- Ti3TaC4 (No. 123): r²SCAN modulus of rigidity 216 GPa, modulus of elasticity 517 GPa
- Zr2Fe3Si (P63/mmc): PBEsol ΔE_f -0.6 eV atom⁻¹